First-principles data

the amorphous HfO2/crystalline Mo3ZrN4 interface, interfacial oxygen 7 nm⁻² was studied in r2SCAN with HSE06 band edges (remark: a learned potential made the glass; doubtful), where its p-type Schottky barrier equals 3.783 eV. YScO3(110) deposited on TiAl(101) was studied in r2SCAN+rVV10 (remark: an idealized interface; this method failed its lab check), where its relaxed-ion A/C of the interface equals 0.3 m²/F and its relaxed-ion EOT penalty equals 0.1 Å. Within r2SCAN+rVV10 with HSE06 band edges, an YOF(0001)/PbTi3O7(001) junction is found to have a valence band offset (film relative to the substrate) of -0.79 eV and a conduction band offset (film relative to the substrate) of 2.58 eV. HfSe3(10-1) deposited on AlInAs2(100) [zincblende (110)] was studied in r2SCAN+rVV10, where its ideal work of separation (W_sep) equals 0.71 J/m², its minimum distance across the interface d_min equals 2.32 Å and its interface dipole barrier equals 1.10 eV. Within r2SCAN+rVV10, Cr2AlC(0001) deposited on YGe3(001) is found to have an ideal work of separation (W_sep) of 3.40 J/m², a minimum distance across the interface d_min of 2.31 Å and a junction contact potential of 0.65 eV. Within r2SCAN+rVV10, As2Te3(001) deposited on Ca2Si(001) is found to have an ideal work of separation (W_sep) of 1.42 J/m², a minimum distance across the interface d_min of 2.37 Å and an interface dipole barrier of 1.76 eV. Within HSE06 + spin-orbit coupling, the InAlP (In fraction 0.25)/AlAsP (P fraction 0.875) heterojunction on GaAs(001) is found to have a conduction band offset (second layer relative to the first layer) of -0.183 eV, a valence band offset (first layer relative to the second layer) of -0.001 eV, a calculated band gap of the first layer of 2.049 eV and a calculated band gap of the second layer of 1.864 eV. Within hybrid DFT (HSE06), B_Al, B_Ga or B_In at the In0.5Al0.5P/In0.5Ga0.5P(001) interface (1.55×10¹⁴ per cm²) is found to have a relative energy (Ga site in bulk-like In0.5Ga0.5P vs. main interface site) of 0.00 eV, a total energy with the impurity replacing Ga in the fourth atomic layer of In0.5Ga0.5P minus that with it at the main interface site of 0.00 eV, an energy difference ΔE (Ga site in the 2nd In0.5Ga0.5P atomic plane minus main interfacial site) of 0.02 eV and a relative energy (Al site in bulk-like In0.5Al0.5P vs. main interface site) of 0.08 eV. Within r2SCAN with hybrid band edges, amorphous Si0.8Zr0.2O2/1L WSe2 (remark: a learned potential made the glass; this method failed its lab check) is found to have a conduction-band offset ΔEc (insulator relative to the semiconductor) of 2.166 eV and a valence-band offset ΔEv (barrier for holes) of 5.052 eV. Within DFT (r2SCAN), amorphous Y0.8Hf0.2O0.97N0.42/GaN (remark: a learned potential made the glass) is found to have a volumetric mass density of the gate dielectric of 5.860 g/cm³ and an optical dielectric constant of the insulator of 4.652. Within DFT (r2SCAN), Si→Ge substitution at the TiSi(010)/Si(110) junction interface (0.8×10¹⁴ per cm²) (remark: an idealized interface; this method failed its lab check) is found to have an n-type SBH modulation by the interfacial dopant, relative to the undoped contact of 0.00 eV. Within r2SCAN+rVV10 with HSE06 band edges, a Se(10-10)/BaO2(001) junction is found to have a valence band offset (film relative to the substrate) of 0.25 eV and a conduction band offset (film relative to the substrate) of -2.04 eV.